First-principles data

At the r2SCAN+rVV10 level, the etch step H(g) → H (on its neighbour Si), with the surface's Si-Si parted (the first reaction of H• near the Si-Si dimer bond of (*O)(*Si)(*SiH)SiH; O inserted in one of its back bonds) on Si(100)-(2×1), with one H on each dimer atom (1.18 nm² cell) (remark: this method missed its lab check on barriers; another bond may react more easily; no saddle was found; semilocal DFT tends to lower or remove radicals' barriers) shows an activation barrier relative to the initial state of 0.00 eV.
According to HSE06-D3(BJ)//r2SCAN+rVV10, the reaction O-GaEt2* → O-GaHEt* + CH2=CH2 (β-hydride elimination; following O-H* + GaEt3 → O-GaEt2* + C2H6; the grafted Ga is bonded to one O and one OH of the surface) on hydroxylated α-cristobalite SiO2(101) with 4.9 single silanols per nm² (lateral cell area of 1.63 nm²) (remark: not checked against measurements) has an Ea of 2.09 eV and a backward barrier from the adsorbed products of 0.70 eV.